Task: estimate the AM05 result for Na3PS4 (Pmn21).
Answer: formation energy -0.9 eV/atom